At the DFT (PBEsol) level, Ga1 P1 S2 Se2 in C2 shows a S-wave velocity of the polycrystalline material of 2.016 km s⁻¹ and a θ_D from elastic constants of 231.1 K.